DFT results

* PdPt2Zn3Zr3 (P-62m), (10-10) surface, d_slab = 18.6 Å: hybrid DFT (HSE06) (remark: doubtful: it includes the strain energy of another functional's geometry) surface energy σ 2.08 J m⁻²
* vacancy-ordered double perovskite Br6Cs2Sn, (111) surface, d_slab = 6.2 Å: DFT-PBEsol surface energy σ 0.07 J m⁻²
* Ni2GeSi (Pmc21), (010) surface, 16.9 Å film: MACE-MPA-0 (machine-learned potential) surface energy σ 1.86 J m⁻²
* B2 LaTl, (110) surface, d_slab = 11.1 Å: PET-OMAD-S (machine-learned potential) surface energy σ 0.59 J m⁻²